Simulation summary

formula	space group	system	measured	method	result
LuFeSi	Pnma	-	-	r²SCAN	maximum atomic magnetic moment μ_max 2.56 μB; spontaneous magnetization 0.00 T; absolute value of the spin polarization at EF 0.0 %; energy gain of the FM state over the most stable alternative spin configuration -43 meV per magnetic atom
AgAsTeO₆	R3	-	-	r²SCAN	atomic volume 13.8 A^3/atom
Cr₃V₃O₁₀	P1̄	-	-	r2SCAN+U	maximum atomic magnetic moment μ_max 2.44 μB; spontaneous magnetization 0.00 T; energy gain of the FM state over the most stable alternative spin configuration -2 meV per magnetic atom
VWRe2B4	Pmm2	-	-	r²SCAN	heat of formation -0.41 eV atom⁻¹
LiRhTiO₄	Pmc2₁	without spin polarization	-	r²SCAN	atomic volume 10.3 A^3/atom
Zn3InGaO6	R3m	-	-	r²SCAN	K0 167 GPa
monoclinic Li₃InCl₆	-	-	-	r2SCAN+rVV10	heat of formation -1.84 eV atom⁻¹
orthorhombic SmNiO₃	-	-	-	PBE	G-modulus 67 GPa; E 178 GPa
FeGe₂S₅	C222₁	-	-	r²SCAN	calculated minimum direct band gap 0.88 eV
SrCu₂O₂	I4₁/amd	-	density = 5.51 g/cm³ (single crystal, direct density measurement)	r²SCAN	D_calc 5.62 g/cm3; formation energy with respect to competing phases 22 meV atom⁻¹; E_coh per atom 4.58 eV atom⁻¹
MnCr5O16	P2/m	-	-	r2SCAN+U	maximum atomic magnetic moment μ_max 2.52 μB; spontaneous magnetization 0.00 T; energy gain of the FM state over the most stable alternative spin configuration -4 meV per magnetic atom
Ca₄Fe₄O₁₁	P1	-	-	r²SCAN	maximum atomic magnetic moment μ_max 3.61 μB; spontaneous magnetization 0.43 T; absolute value of the spin polarization at EF 9 %; energy gain of the FM state over the most stable alternative spin configuration -143.5 meV per magnetic atom
MnVO4	P2/c	-	-	r²SCAN	D_calc 4.98 g/cm3; E_coh per atom 5.52 eV atom⁻¹; DOS at the Fermi level 0.251 per eV per atom
CaLaMgTaO6	Pc	-	-	r²SCAN	atomic volume 12.3 A^3/atom
CsScSnO₄	C2/m	-	-	r²SCAN	D_calc 4.81 g/cm3; formation energy with respect to competing phases 15 meV atom⁻¹; E_coh per atom 5.28 eV atom⁻¹
Sr2InOsO6	P21/c	-	-	r²SCAN	atomic volume 13.1 A^3/atom
FeVF6	P4/mmm	-	-	r2SCAN+U	calculated electronic band gap 1.35 eV
LuRh₂In₂	I4/mmm	-	-	r²SCAN	D_calc 9.76 g/cm3; formation energy with respect to competing phases 371 meV atom⁻¹; E_coh per atom 4.37 eV atom⁻¹; DOS at the Fermi level 0.45 per eV per atom
K₂Li₂Ge	P3̄m1	-	-	r²SCAN	heat of formation -0.16 eV atom⁻¹
ScNi₂B₂C	I4/mmm	-	-	r²SCAN	D_calc 5.43 g/cm3; formation energy with respect to competing phases -13 meV atom⁻¹; E_coh per atom 6.09 eV atom⁻¹; DOS at the Fermi level 0.54 per eV per atom
Eu₃(PO₄)₂	R3̄m	-	-	r²SCAN	atomic volume 12.8 A^3/atom
LiZnBO₃	Cc	-	-	r²SCAN	D_calc 3.80 g/cm3; E_coh per atom 5.22 eV atom⁻¹
YRh4Si4	I4/mmm	-	-	r²SCAN	D_calc 7.72 g/cm3; formation energy with respect to competing phases 92 meV atom⁻¹; E_coh per atom 5.90 eV atom⁻¹; DOS at the Fermi level 0.61 per eV per atom
RbLi₄F₅	Cmmm	-	-	r2SCAN0	net spin moment 0.00 Bohr magnetons per atom